First-principles data

Within r²SCAN+rVV10, a (0001)-oriented W2MoSe2S4 surface in P-6m2 (S termination above W, S and Se, from the bulk band edges) is found to have an electron affinity (EA) of 4.23 eV.

a (100)-oriented La3InO3 surface in C2/m (O termination above O and La) was studied in DFT-r2SCAN, where its outward relaxation of surface O atoms relative to the slab center equals 0.04 Å.

A neutral O vacancy in Sr3(BO3)P in P63/mmc (O-rich) was studied in DFT-r2SCAN, where its defect formation energy equals 6.59 eV.

a (31-3)-oriented YAl3N4 surface in Cm (N termination above YAl3N2, from the bulk band edges) was studied in DFT-HSE06, where its electron affinity (EA) equals 1.16 eV.